Ge2MoSi2W (No. 123), (110) slab, 9.2 Å film
functional: r²SCAN
theoretical band gap: 0.0 eV

IrNi2Sb6 (No. 162)
functional: HSE
theoretical band gap: 0.0 eV